First-principles data

compound, case, functional, remark, result
amorphous SiO2 with 4.1 OH/nm², "reaction [CHO2]* + HfCp(NMe2)3 → NMe2* + [CHO2]Hf(C5H5)(NMe2)2 (HfCp(NMe2)3 = (cyclopentadienyl)tris(dimethylamido)hafnium) at a full inhibitor layer of HCOOH (bound by HCOOH + OH* → CHO2* + H2O; 4.1 per nm²), less one molecule per cell,, A = 1.45 nm², P = 10 Pa", transition-state theory on HSE06-D3(BJ)//r2SCAN+rVV10, "not checked against measurements; from a constrained structure, not a true saddle; one patch of a glass that a learned potential made; the separated products may be too high; the slab has a lower form; with estimated vibrations", "log10 of the net rate per site in s⁻¹ at 150 °C, for this reaction in the absence of competing ones -4.7; log10 of the net rate per site in s⁻¹ at 250 °C, for this reaction in the absence of competing ones -4.8; log10 of the net rate per site in s⁻¹ at 350 °C, for this reaction in the absence of competing ones -4.8"
bare Ru(0001) surface, "reaction C2H3O2* + H2 → AcOH + H* at a full inhibitor layer of acetic acid (bound by AcOH → C2H3O2* + ½ H2; 7.6 per nm²), A = 1.57 nm², P = 10 Pa", transition-state theory on optB88-vdW//r2SCAN+rVV10, r2SCAN+rVV10 missed its lab check on layers' densities and losses; includes a rearrangement of the surface, "log10 of the net rate per site in s⁻¹ at 150 °C, for this reaction in the absence of competing ones -16.5; log10 of the net rate per site in s⁻¹ at 250 °C, for this reaction in the absence of competing ones -12.9; log10 of the net rate per site in s⁻¹ at 350 °C, for this reaction in the absence of competing ones -10.4; log10 of the net rate per site in s⁻¹ at 450 °C, for this reaction in the absence of competing ones -8.6"
amorphous Al2O3 with 7.2 OH/nm², "reaction O-H* + Ru(EtCp)2 → O-Ru(EtCp)* + EtCpH (Ru(EtCp)2 = bis(ethylcyclopentadienyl)ruthenium) at a full inhibitor layer of butylphosphonic acid (bound by BuPO3H2 + OH* → PC4H10O3* + H2O; 5.4 per nm²), A = 1.11 nm², P = 10 Pa", transition-state theory on optB88-vdW//r2SCAN+rVV10, "not checked against measurements; from a constrained structure, not a true saddle; one patch of a glass that a learned potential made; the final products' energy is unknown; the reference layer relaxed to a lower form; the slab has a lower form; with estimated vibrations", "log10 of the net rate per site in s⁻¹ at 150 °C, for this reaction in the absence of competing ones -141.3; log10 of the net rate per site in s⁻¹ at 250 °C, for this reaction in the absence of competing ones -114.8; log10 of the net rate per site in s⁻¹ at 350 °C, for this reaction in the absence of competing ones -96.7"
bare W(110) surface, "reaction [S]* + HfCp(OMe)3 → OMe* + [S]Hf(C5H5)(OMe)2 (HfCp(OMe)3 = (cyclopentadienyl)trimethoxohafnium) at a full inhibitor layer of butanethiol (bound by BuSH → C4H9* + S* + ½ H2; 2.7 per nm²), A = 1.48 nm², P = 10 Pa", transition-state theory on r2SCAN+rVV10, not checked against measurements; no saddle was found; the products lie above the transition state; with estimated vibrations, "log10 of the net rate per site in s⁻¹ at 150 °C, for this reaction in the absence of competing ones -49.1; log10 of the net rate per site in s⁻¹ at 250 °C, for this reaction in the absence of competing ones -39.1; log10 of the net rate per site in s⁻¹ at 350 °C, for this reaction in the absence of competing ones -32.3"